Computed values

Compound; Case; Theory; Remark; Total electron-impact ionization cross section Q_ion(70 eV) [Å²]; Total electron-impact ionization cross section Q_ion(100 eV) [Å²]; Total electron-impact ionization cross section Q_ion(200 eV) [Å²]; Total electron-impact ionization cross section Q_ion(500 eV) [Å²]; Total electron-impact ionization cross section Q_ion(1000 eV) [Å²]
gaseous InCl(NH2); name: amidochloroindium; binary-encounter-Bethe (BEB) theory on G0W0 levels//ωB97X-D3(BJ); not checked against measurements; 10.9; 10.6; 8.51; 5.12; 3.15